DFT results

ilmenite-type lithium metaarsenate
functional: r²SCAN+U
total magnetic moment per atom: 0.0 μB/atom

ordered Mg₀.₅Zn₁.₅NI [Pbca], temperature: 300
functional: Boltzmann equation in PET-MAD, on a structure that the potential relaxed and DFT didn't
mean lattice thermal conductivity κL at room temperature (BTE, machine learning potential): 0.77 W/m-K
MLIP-BTE lattice thermal conductivity κL in the best-conducting direction at room temperature: 0.83 W/m-K
lowest directional lattice thermal conductivity at room temperature from the Boltzmann transport equation with a machine-learning interatomic potential: 0.74 W/m-K
κph anisotropy ratio (max/min, 300 K, MLFF + BTE): 1.12
isotropic average of κl at room temperature in the absence of isotopic disorder (MLFF-based Boltzmann transport calculation): 0.79 W/m-K
average phonon linewidth-to-frequency ratio at room temperature from the Boltzmann transport equation with a machine-learned interatomic potential: 6.43 %

Cu₂Dy₂Mg [P4/mbm]
functional: r²SCAN
ρ_calc: 7.49 g/cm^3
energy relative to competing phases: -19 meV atom⁻¹
density of states at the Fermi level: 0.90 per eV per atom

Be₅CuRe₈ [P4/mmm]
functional: Meep, on r²SCAN
wire-grid polarisation extinction ratio for 365 nm light: 48.6 dB
transmittance of the wire-grid polariser at a wavelength of 365 nm: 59 %

α-mercurous molybdate
functional: r²SCAN with independent particles and HSE06's gap, where absorption reaches 1 per μm
remark: by direct transitions alone, 0.15 eV above the indirect gap
photon energy at which the absorption coefficient reaches 1 μm⁻¹: 3.07 eV

Bi₄Sn₇Te₁₃ [P1̄]
functional: HSE06
remark: without spin-orbit coupling
calculated bandgap energy: 0.4 eV

ordered CaTe₀.₅Se₀.₅ [R3̄m], carriers: holes, per-atom: 0.1
functional: r²SCAN
superconducting critical temperature Tc at a hole concentration of 0.1 per atom in r2SCAN: 0.0 K
r2SCAN-based critical temperature for superconductivity in anisotropic theory under p-type doping of 0.1 holes per atom: 0.0 K
r2SCAN electron-phonon coupling constant λ at a doping of 0.1 holes per atom: 0.28
logarithmic average frequency of the Eliashberg function α²F(ω) from r2SCAN with 0.1 doped holes per atom: 8.5 meV

silicon carbide [P6₃/mmc], (101̄1) facet
functional: r²SCAN
remark: may be polar
γ_surf: 2.5 J/m²
expt.: SiC (phase not stated): mean surface energy 2.8 J/m² (ceramic)

C₃Lu₂Y₂ [I2₁3]
functional: r²SCAN
ρ_calc: 8.02 g/cm^3
energy relative to competing phases: 37 meV atom⁻¹
crystal binding energy relative to isolated atoms: 6.11 eV/atom

In₃O₆Ta [P312]
functional: r²SCAN
ρ_calc: 5.98 g/cm^3
energy relative to competing phases: 100 meV atom⁻¹
crystal binding energy relative to isolated atoms: 5.32 eV/atom

S₅Sn₃Te [P31m], (101̄2) facet
functional: r²SCAN+rVV10
γ_surf: 0.4 J/m²

SrCu9Zn4 [I4/mcm]
functional: r²SCAN
ρ_calc: 7.67 g/cm^3
energy relative to competing phases: -5 meV atom⁻¹
crystal binding energy relative to isolated atoms: 3.17 eV/atom
density of states at the Fermi level: 0.33 per eV per atom

Al₃AsSiTe₇Zn₂ [Pm], (010) facet
functional: r²SCAN
γ_surf: 0.4 J/m²

rocksalt niobium carbide, spin-orbit: if heavy
functional: r²SCAN
ω_log (r2SCAN, with any SOC correction): 24.8 meV
r2SCAN London penetration depth λL in the clean limit, including any SOC correction: 36 nm
intrinsic coherence length ξ0 (r²SCAN, SOC-corrected where applicable): 33 nm
relative width of the superconducting gap distribution on the Fermi surface in r2SCAN, with any spin-orbit coupling correction: 28 %
λ⟨ω²⟩ (r2SCAN, with any SOC correction): 1353 meV²

aluminum monosulfide [C2/m]
functional: r²SCAN
heat of formation: -1.0 eV/atom

P₄TaV [Cm]
functional: r²SCAN
volume: 15 Å³/atom

Al₂N₃Sc [Pmn2₁]
functional: r²SCAN
total magnetic moment per atom: 0.0 μB/atom

MgCd2ZnSb4 [Pc]
functional: r²SCAN
total magnetic moment per atom: 0.0 μB/atom

MgRh₂S₄ [Fd3̄m], temperature: 300, mass of: Rh, mass: 27.0
functional: Boltzmann equation in the hybrid HSE06, with Rh's mass set to 27
average κL at room temperature (HSE06 BTE, one element's mass modified): 30.22 W/m-K
largest principal value of the HSE06 BTE lattice thermal conductivity tensor at room temperature after mass substitution on one element: 30.22 W/m-K
smallest principal value of the HSE06 BTE lattice thermal conductivity tensor at room temperature with the mass of one element artificially altered: 30.22 W/m-K
ratio of maximum to minimum directional lattice thermal conductivity at room temperature from the Boltzmann transport equation with HSE06 and a modified atomic mass for one element: 1.00
mean lattice thermal conductivity κl at room temperature from HSE06 Boltzmann transport, with all elements monoisotopic and one assigned a different mass: 30.76 W/m-K
mean frequency-normalised phonon broadening at room temperature from HSE06 Boltzmann transport with one element's atomic mass artificially changed: 0.52 %

NaSiB6 [Cmce]
functional: MPB, on r²SCAN+rVV10 with the gap of HSE06
short-wavelength limit of anomalous group-velocity dispersion in a waveguide: 563 nm

Ag2Hg2InAsSe6 [Cm]
functional: BEEF-vdW
total magnetic moment per atom: 0.0 μB/atom

Ce₃La₉N₁₃ [R3]
functional: HSE06
calculated bandgap energy: 1.9 eV

molybdomenite (lead selenite)
functional: DD-r²SCANH with spin-orbit coupling
DD-r2SCANH minimum direct gap minus fundamental gap: 0.00 eV

In₂O₆SnZn [R3]
functional: HSE06
calculated bandgap energy: 3.0 eV

Be₂SiTe₄ [I4̄], (211) facet
functional: r²SCAN+rVV10
remark: may be polar
γ_surf: 0.7 J/m²

La₂PbSe₄ [I4̄2d]
functional: HSEsol
calculated bandgap energy: 2.4 eV
expt.: La2PbSe4 (I-43d): band gap 1.26 eV (p-type)

Cu₂O₃Pt [Cccm]
functional: r²SCAN+U
ρ_calc: 8.93 g/cm^3
energy relative to competing phases: -3 meV atom⁻¹

B₂O₆SrTi [R3̄]
functional: DD-RSH-CAM with spin-orbit coupling
calculated bandgap energy: 6.8 eV

RuSi₄TiV₁₀ [I4̄2m]
functional: r²SCAN
remark: the magnetic order is undecided
max. atomic moment: 0.10 Bohr magnetons
net magnetization: 0.05 T
abs((N_↑ − N_↓)/(N_↑ + N_↓)) at EF: 13 %
E(lowest non-FM order) − E(FM): 1 meV per magnetic atom

Ta3V5N10 [Cmcm]
functional: r²SCAN
bulk elastic modulus: 283 GPa

Co₄Ga₅Pt [P4/m]
functional: r²SCAN
G-modulus: 77 GPa
E-modulus: 203 GPa

AsLiMg₂S₄Sc₂ [C2/m]
functional: r²SCAN+rVV10
ρ_calc: 3.15 g/cm^3
crystal binding energy relative to isolated atoms: 4.65 eV/atom